compound; symmetry; method; remark; result
BiIn3S6; C2/m; HSE; -; calculated band-gap energy 1.81 eV
BeAl2C2; P6_3/mmc; HSE; -; calculated direct band gap 2.35 eV
Co4PtB3; I4/mcm; r²SCAN; -; "shear elastic modulus 75.6 GPa; Young's modulus of elasticity 205 GPa"
ScCo2Al; Fm-3m; r²SCAN; the magnetic order is undecided; net magnetic moment μ 0.00 μ_B/atom